According to r2SCAN, Pt$_{4}$ZnAl$_{3}$ (space group I4/mmm, tetragonal) has a DOS near E$_{F}$ (about ±0.2 eV) of 0.369 states/eV per atom.